Crystal, Space group, System, Method, Lowest optical phonon frequency at Γ (imaginary shown as negative) [cm-1]
Ag2 Au1 Sn1, "Fm-3m, cubic", at the lattice parameters of LiAg₂Sn, DFT-PBE, 93.36
B2NP, P3m1, -, DFT (LDA), 278.3